CrCuS2 [R3m, #160], under biaxial strain of +3% in the (0001) plane by PET-OMat-S (machine-learned potential) → minimum optical phonon frequency ω_min at the Γ point (imaginary modes negative) 61.08 cm^-1
In2PSb [R3m, #160] by PET-MAD-S 1.6 (machine-learned potential) → minimum optical phonon frequency ω_min at the Γ point (imaginary modes negative) 44.28 cm^-1
CuPt-ordered GaAlAs2 [R3m] by PET-MAD-S 1.6 (machine-learned potential) → minimum optical phonon frequency ω_min at the Γ point (imaginary modes negative) 68.57 cm^-1
Zr3Hf2O10 [C2/m, #12] by SevenNet-0 (machine-learned potential) → minimum optical phonon frequency ω_min at the Γ point (imaginary modes negative) 92.93 cm^-1